Simulation summary

LiNi4Sb2 (space group R-3m) by r2SCAN meta-GGA => electronic density of states near the Fermi level (within about 0.2 eV) 0.741 states/eV per atom
AsSbY₂ (space group P3m1), at a pressure of 1.5 GPa by N12-SX => electronic density of states near the Fermi level (within about 0.2 eV) 0.121 states/eV per atom
CrS (space group P6₃/mmc), biaxially strained by -1.2% in the (0001) plane by HSE06 hybrid DFT => electronic density of states near the Fermi level (within about 0.2 eV) 0.398 states/eV per atom, highest spin moment of any atom 2.945 μ_B [experiment: unstrained CrS (C2/c): ordered moment 3.4 μB (for Cr, 77 K)]
AlSr₃ (space group P4/mmm) by HSE06 hybrid DFT => electronic density of states near the Fermi level (within about 0.2 eV) 0.620 states/eV per atom, average Fermi velocity 4.054 10⁵ m/s, arithmetic mean of the Voigt and Reuss shear moduli 12.02 GPa, Young's modulus (Voigt–Reuss–Hill average) 29.32 GPa, elastic constant C11 33.02 GPa, elastic constant C12 10.40 GPa
Fe7InN2 (space group P4/mmm) by SOGGA => electronic density of states near the Fermi level (within about 0.2 eV) 0.950 states/eV per atom, spin polarisation near the Fermi level -43.80 %, highest spin moment of any atom 2.824 μ_B
CePt (space group Cmcm), +3.6% axial strain in the [100] direction by r2SCAN meta-GGA => electronic density of states near the Fermi level (within about 0.2 eV) 2.615 states/eV per atom, average Fermi velocity 1.580 10⁵ m/s, spin polarisation near the Fermi level 68.92 %, highest spin moment of any atom 0.751 μ_B
AlIn₃N₂P₂ (space group Cm), cell parameters taken from In₃AlN₂As₂ by r2SCAN-L => electronic density of states near the Fermi level (within about 0.2 eV) 0.096 states/eV per atom
CoPdTi₄ (space group P4/mmm) by DFT (PBEsol) => electronic density of states near the Fermi level (within about 0.2 eV) 0.783 states/eV per atom, spin polarisation near the Fermi level 2.90 %, highest spin moment of any atom 0.481 μ_B, magnetocrystalline anisotropy per atom (positive favours an easy axis over an easy plane) -0.002 meV/atom, MAE density (easy axis if positive) -0.023 MJ/m³, M_orb for the most magnetic atomic species 0.017 μ_B
Co₂Fe₂Ni₃ (space group Cmmm) by r2SCAN+rVV10 => electronic density of states near the Fermi level (within about 0.2 eV) 0.499 states/eV per atom, spin polarisation near the Fermi level -41.34 %, highest spin moment of any atom 2.972 μ_B
CGe₃Pb₂ (space group P3m1), cell parameters taken from Sn₂Ge₃C by mBEEF => electronic density of states near the Fermi level (within about 0.2 eV) 0.155 states/eV per atom
FeGaPd₂ (space group P4/mmm) by MS-PBEl => electronic density of states near the Fermi level (within about 0.2 eV) 0.530 states/eV per atom, average Fermi velocity 2.988 10⁵ m/s, spin polarisation near the Fermi level -72.69 %, highest spin moment of any atom 2.997 μ_B
SiTe (space group Imma), cell parameters taken from SiSe by r2SCAN+rVV10 => electronic density of states near the Fermi level (within about 0.2 eV) 0.188 states/eV per atom, average Fermi velocity 4.343 10⁵ m/s